| Compound | Space group | Case | Theory | WF [eV] |
|---|---|---|---|---|
| TiMo2Ga2(100) slab | P4/mbm, No. 127 | film thickness 10.0 Å | HSE06 | 4.2 |
| Mg4Ir2GeSi(11-20) slab | P-6m2, No. 187 | film thickness 10.5 Å | LDA | 4.1 |